First-principles data

With DFT (r2SCAN), we obtain for WMg3O6 (space group P2_1/c, no. 14) a K_0 of 155 GPa.
With DFT (r2SCAN), we obtain for the (015) surface of V3B4 (space group Immm) a surface energy per unit area of 3.31 J/m².
With DFT (r2SCAN), we obtain for Y3K9Si12O32F2 (space group P-1, no. 2) a calculated E_gap of 5.42 eV.
Calculations on the (11-21) surface of Pt2Si (space group P-62m) with the study of adsorption in HSE06+D4 (starting from r²SCAN's structures) yield a ΔE_H* (HSE06+D4) of -0.78 eV.
With DFT (r2SCAN), we obtain for the (001) surface of CsSr2Nb3O10 (space group P4/mmm) a surface energy per unit area of 0.26 J/m².
Calculations on Ca2Zn16Al (space group R3m) with RPBE (remark: relaxed again to a volume 9% larger than its try's) yield an E_ad of N using RPBE of 0.03 eV.
With r²SCAN+rVV10, we obtain for InHf3N (space group Cmcm, no. 63) a K_0 of 154 GPa.
Calculations on Ti5Zr3N8 (space group R-3m, no. 166) with DFT (r2SCAN) yield a calculated density of 6.19 g/cc, an E_compound − E_competing phases of 61 meV per atom, an E_coh per atom of 6.80 eV/atom and a total density of states (TDOS) at E_F of 0.41 per eV per atom.